{"compound": "α-cristobalite SiO2(101) with 4.9 single silanols per nm²", "system": "band of the torsion of OH bonded to Si (mixed with the Hf-C stretch of CH3 bonded to Hf; one mode per cell) at the reacting site after the step O-H* + Hf(MeCp)2Me(OMe) → O-Hf(MeCp)2Me* + MeOH, 1.6 nm² cell", "method": "PBEsol", "remark": "not checked against measurements; the product may have lower forms", "infrared intensity (per cell, field normal to the surface) [km/mol]": 7.2}